First-principles data

| compound | symmetry | case | functional | remark | result |
|---|---|---|---|---|---|
| O_i defect in amorphous In-Ga-Zn oxide, cation ratio In:Ga:Zn = 2:1:3 | - | at a site where it rests at charge 0 as a peroxide ion, with O bonded to Ga at 1.91 Å, In at 2.38 Å, and O bonded to Zn at 2.01 Å, Zn at 2.02 Å, Zn at 2.15 Å, Fermi level at the conduction band minimum, against ½O2 | HISS | a learned potential made the glass; not checked against measurements, and a related check on crystals missed; one site in one model; includes a lasting rearrangement of the glass | formation energy (charge -2) -1.64 eV |
| the aqueous cleavage of the Ge-H bond of Ge(GeH3)F2-H (a cluster model of germanium) by HF2⁻ | - | 3 further explicit waters, etchant at 1 mol/L, associative path | LC-ωPBE-D3(BJ)/SMD//B3LYP-D4 | this method missed its lab check | Gibbs energy of the reactant complex relative to the separated reactants (25 °C) 27.0 kJ/mol; Gibbs energy of the first intermediate relative to the separated reactants (adduct, 25 °C) 16.5 kJ/mol; Gibbs energy of the second intermediate relative to the separated reactants (adduct, 25 °C) 67.9 kJ/mol; Gibbs energy of the third transition state relative to the separated reactants (Ge-H breaks and H transfer, 25 °C) 118.8 kJ/mol; Gibbs energy of the product complex relative to the separated reactants (25 °C) -20.2 kJ/mol |
| CsCl-type ScCu | - | - | DFT (PBEsol) | not checked against measurements | ballistic conductance per area (across the (001) plane) 0.713 ×10¹⁵ S/m²; ballistic conductance per area (across the (110) plane) 0.789 ×10¹⁵ S/m²; ballistic conductance per area (across the (111) plane) 0.812 ×10¹⁵ S/m²; ballistic conductance per area (mean over all planes) 0.788 ×10¹⁵ S/m² |
| ion-pair production in the gas phase (e + W(CO)2(NO) → W(CO)2⁺ + NO⁻ + e) | - | - | CCSD(T)//ωB97X-D3(BJ) | not checked against measurements; some of this molecule's thresholds have a large triples correction; a ground state's spin is unsure | thermochemical threshold energy at 0 K 10.63 eV |
| amorphous TiO2 surface with an OH density of 4.1 nm⁻² | - | reaction O-H* + Mo(NtBu)2(NMe2)2 → O-Mo(NtBu)2(NMe2)* + HNMe2 (Mo(NtBu)2(NMe2)2 = bis(tert-butylimido)bis(dimethylamido)molybdenum), 1.46 nm² cell, gas at 10 Pa | transition-state theory on HSE06-D3(BJ)//r²SCAN+rVV10 | not checked against measurements; one patch of a glass that a learned potential made; with estimated vibrations | Arrhenius activation energy of desorption of the gaseous product (250 °C) 1.60 eV; log10 of the rate constant of desorption of the gaseous product in s⁻¹ (250 °C) 1.6 |
| wurtzite Al0.75Sc0.25N with 4.17% Mg on the cation sublattice and 4.17% O on the anion sublattice | - | stress-free, one quasi-random Al34Sc12Mg2N46O2 cell, uniform polarization reversal through the layered hexagonal structure | r²SCAN+rVV10 | this method missed its lab check; real films switch at far lower fields | intrinsic coercive field from the path's steepest slope (forward) 16.4 MV/cm; intrinsic coercive field from the path's steepest slope (backward) 15.7 MV/cm |
| clean TiN(100) surface | - | surface Ti atom (bonded to 5 N, and to Cl of the adsorbate; level with the adsorbate-free surface's top heavy atom) beside the adsorbed product of the step SiMe3Cl → SiMe3* + Cl*, coverage 0.86 per nm² | r²SCAN+rVV10 | the product may have lower forms | shortest bond length Ti-N 2.10 Å; longest bond length Ti-N 2.17 Å; bond length Ti-Cl (to the adsorbate) 2.39 Å |
| YGa6 | #125 | r2SCAN structure | DFT (PBEsol) | - | ballistic conductance per area (across the (001) plane) 0.214 ×10¹⁵ S/m²; ballistic conductance per area (across the (100) plane) 0.320 ×10¹⁵ S/m²; ballistic conductance per area (across the (110) plane) 0.362 ×10¹⁵ S/m²; ballistic conductance per area (across the (101) plane) 0.291 ×10¹⁵ S/m²; ballistic conductance per area (across the (111) plane) 0.329 ×10¹⁵ S/m² |
| C6H6O3(aq) ⇌ H⁺(aq) + C6H5O3⁻(aq) | - | ligand, in any protonation state: maltolate | r²SCAN-D4/SMD//B3LYP-D4 with no outer waters and a literature proton hydration energy | the same calculation in ωB97M-V/SMD missed its lab check; the method's mean absolute error on like measurements is 3.4 log units | pKa at 25 °C 13.3 |
| clean Au(111) | - | ordered monolayer of the phosphonic acid C8H19O3P (R-PO(OH)2 → RPO3* + H2, R = octyl), 3.92 molecules per nm², 2 per cell | optB88-vdW on rev-vdW-DF2 geometries | not checked against measurements; without the herringbone reconstruction | reaction energy per molecule (from the uncoated surface and the gas, negative if favourable) 0.31 eV |
| gaseous tantalum pentabromide (TaBr5) | - | Br atom (bonded to Ta; Br-Ta 2.48 Å; one of 2 alike), isolated molecule | HSE06 ΔSCF on r²SCAN+rVV10 geometries | its lab check passed, but lacked some of these elements | core-level Br 3d5/2 binding energy (from the vacuum level, calibrated to one measured line) 75.59 eV; core-level Br 3d5/2 binding-energy shift (relative to Br bonded to H in gaseous HBr) -1.77 eV |
| first intermediate species in the splitting of the Si–N linkage of Si(CH3)2(NH2)–NHSiH3 (a molecular cluster model of SiCN) by H3PO4 attack in water | - | 3 further explicit waters, etchant at 1 mol/L, associative path; at this point: adduct | ωB97M-V/SMD//B3LYP-D4 | - | Si-N Wiberg bond order (bond to the leaving group) 0.76; intrinsic atomic orbital charge on the central Si 1.57 e; intrinsic atomic orbital charge on the leaving N -1.14 e; Si-O Wiberg bond order (new bond) 0.44 |
| amorphous In-Ga-Zn oxide (In:Ga:Zn = 1:1:2) | - | Zn atom (bonded to 3 O; to 4 O without the defect; 3.72 Å from the defect) at an O vacancy holding one H (charge -1; as H on metal; the missing O was bonded to 3 In and 1 Zn; nearest metals Zn at 1.9 Å, In at 2.2 Å, In at 2.6 Å, In at 3.1 Å and Zn at 3.7 Å) | r2SCAN meta-GGA | such values missed their lab check; a learned potential made the glass; metals trap two of the electrons, and in HSE06 such forms are almost never as stable as charge +1; includes a lasting rearrangement of the glass | quadrupole coupling C_Q of ⁶⁷Zn 42.4 MHz; field-gradient asymmetry η 0.63 |
| Si | #194 | cubic stacking band of 4 layers on (0001), both faces together | r2SCAN meta-GGA | not checked against measurements | fault energy -138 mJ/m²; fault energy before relaxation -130 mJ/m² |
| [1-10] symmetric tilt grain boundary Σ19(116) in bcc iron | - | - | r2SCAN meta-GGA | this method missed its lab check; r2SCAN probably overstates its magnetism | grain boundary energy 1.376 J/m²; excess volume per area 0.24 Å |
| the gas-phase dissociative ionization e⁻ + SiF3(NEt2) → SiF3 + NEt2⁺ (rearranged) + 2 e⁻ | - | - | r²SCAN-D4//ωB97X-D3(BJ) | not checked against measurements | thermochemical threshold energy at 0 K 9.41 eV |
| CoH(PF3)4* on Co/Si-terminated CoSi(100) | - | - | detailed balance with unit sticking on optB88-vdW//rev-vdW-DF2 | the same calculation in rev-vdW-DF2 missed its lab check on binding energies | log10 of the desorption rate constant in s⁻¹ (200 °C) 7.7; log10 of the desorption rate constant in s⁻¹ (300 °C) 9.4; log10 of the desorption rate constant in s⁻¹ (400 °C) 10.5 |
| gas-phase dissociative ionization e⁻ + NiH(acac) → Ni(acac)⁺ + H + 2 e⁻ | - | acac: acetylacetonato | PBE0-D3(BJ)//ωB97X-D3(BJ) | not checked against measurements | thermochemical threshold energy at 0 K 9.47 eV |
| amorphous oxide of In and Ga in the atomic ratio 1:2 | - | O atom (bonded to 2 In and 1 Ga at 1.84 to 2.19 Å), defect-free, quenched sample 2 | r2SCAN meta-GGA | such values missed their lab check; a learned potential made the glass | quadrupole coupling C_Q of ¹⁷O 4.90 MHz; field-gradient asymmetry η 0.23 |
| gaseous CH2 | - | name: methylene | ωB97M-V without VV10//ωB97X-D3(BJ) | not checked against measurements | mean static electronic polarizability 2.26 Å³ |
| an N dangling bond (backed by two Si) near the interface of Si2N2O on Si(001) | - | 4.6 Å into the amorphous Si2N2O from interface 1 | HSE06 hybrid DFT | one site in one model; this method missed its lab check | isotropic N-14 hyperfine coupling of the atom with the most spin (charge state 0) 28.3 MHz |
| Ag at the Σ27 (115)[1-10] symmetric tilt grain boundary in fcc Cu | - | substituting for Cu, 1.0 solute atoms per nm² | PBEsol + Landauer transport | the same calculation in r2SCAN missed its lab check on pure metals' clean boundaries; may depend on the cell's size; may not be converged; the boundary changed form in its last relaxation | specific resistance added to the clean boundary's 0.005 fΩ m²; specific resistance 0.127 fΩ m²; mean electron reflection probability 12.5 %; Landauer conductance per area 0.9908 ×10¹⁵ S/m² |
| HN(CH3)2* on Al/Ni-terminated NiAl(110) | - | - | rev-vdW-DF2 | this method missed its lab check on binding energies | harmonic free energy of adsorption at 10 Pa (200 °C) 0.19 eV; harmonic free energy of adsorption at 10 Pa (300 °C) 0.44 eV; harmonic free energy of adsorption at 10 Pa (400 °C) 0.69 eV |
| non-crystalline SiO2 with free OH at an areal density of 1.4 nm⁻² | - | etch step (*O)3Si(OH) + HF(g) → (*O)2SiF(OH) + *OH (HF breaking the Si-O back bond, with a neighbouring group of the surface as the proton's relay), at the Si that starts bonded to O at 1.62, O at 1.63, O at 1.65 and O at 1.66 Å, whose 1.63 Å bond breaks, 1.45 nm² cell | HSE06-D3(BJ)//r²SCAN+rVV10 | r2SCAN+rVV10 missed its lab check on barriers; one patch of a glass that a learned potential made; one site of one small amorphous model; other bonds change too; the surface is metastable, as it has a lower form | activation barrier (from the adsorbed state) 1.43 eV; transition-state energy (relative to the separated reactants) 1.07 eV; reverse barrier 2.42 eV |
| surface vacancy on fcc Rh(311) | - | in a larger cell of 165 sites, ideal cut | DFT (PBEsol) | not checked against measurements | formation energy (against the bulk) 0.53 eV |
| bare NiSi (010) substrate (Pnma axes, b < a, c) | - | Cl atom (bonded to Si of the surface; Cl-surface Si 2.18 Å) of reacted GeCl4 (split into Cl3Ge (on Ni and Si) and Cl (on Si)), coverage 0.89 per nm² | PBEsol ΔSCF on r²SCAN+rVV10 geometries | its lab check passed, but had no case like this; the thin slab distorts; the surface is metastable, as it has a lower form; other products may be lower | core-level Cl 2p3/2 binding energy (from the Fermi level, calibrated to one measured line) 199.06 eV |
| gas-phase reaction SiH2I2 → SiHI2 + H | - | - | ωB97M-V//PBE0-D3(BJ) | not checked against measurements | reaction enthalpy at 298 K 365.1 kJ/mol |
| 5-layer stack of BN in Ab Bc Ca Ab Ca stacking | - | sites lettered from the bottom, anions in capitals | HSE06 on r²SCAN+rVV10 geometries | not checked against measurements | conduction band minimum relative to the vacuum above (at M) -1.005 eV; share of the conduction band minimum on layer 1 from the bottom 4 %; share of the conduction band minimum on layer 2 from the bottom 16 %; share of the conduction band minimum on layer 3 from the bottom 31 %; share of the conduction band minimum on layer 4 from the bottom 43 %; share of the conduction band minimum on layer 5 from the bottom 7 % |
| clean Ru(0001) | - | surface Ru atom (bonded to 9 Ru, and to C and O of the adsorbate; 0.1 Å above the adsorbate-free surface's top heavy atom) beside intact adsorbed MeCHO, coverage 0.99 per nm² | r²SCAN+rVV10 | at best metastable, as a reacted form is lower | shortest bond length Ru-Ru 2.63 Å; longest bond length Ru-Ru 2.77 Å; bond length Ru-C (to the adsorbate) 2.18 Å; bond length Ru-O (to the adsorbate) 2.24 Å |
| clean W(110) | - | H2O adsorbed on a full inhibitor layer of aniline (bound by aniline → C6H6N* + ½ H2; 2.0 per nm²), 1.48 nm² cell, gas at 10 Pa | transition-state theory on optB88-vdW//r²SCAN+rVV10 | r2SCAN+rVV10 missed its lab check on layers' densities and losses; includes a rearrangement of the surface | log10 of the equilibrium fractional coverage by the intact molecule, ignoring reactions (250 °C) -4.8 |
| the gas-phase reaction GaMe2Ph → GaMe2 + Ph | - | - | a collision-limit estimate on ωB97M-V//PBE0-D3(BJ) | not checked against measurements | log10 of an upper bound on the high-pressure rate constant in s⁻¹ (200 °C) -21.2; log10 of an upper bound on the high-pressure rate constant in s⁻¹ (300 °C) -14.1; log10 of an upper bound on the high-pressure rate constant in s⁻¹ (400 °C) -9.1 |
| a-InGaZnO4 | - | O atom (neighbours Ga at 1.88 Å (which has 4 O), Zn at 1.97 Å (4 O), In at 2.06 Å (4 O); 2.78 Å from the defect) at an O vacancy (charge +2; the missing O was bonded to 3 In and 1 Ga; nearest metals Ga at 2.1 Å, In at 2.3 Å, In at 2.4 Å, In at 2.5 Å and Zn at 3.1 Å), 1 eV broadening, energy scale calibrated to ZnO's measured peak | r²SCAN with half a core hole | not checked against measurements; a learned potential made the glass; includes a lasting rearrangement of the glass | peak cross-section of the O K-edge absorption (1st of 3 peaks) 1.25 Mb; peak cross-section of the O K-edge absorption (2nd of 3 peaks) 1.02 Mb; peak cross-section of the O K-edge absorption (3rd of 3 peaks) 0.55 Mb |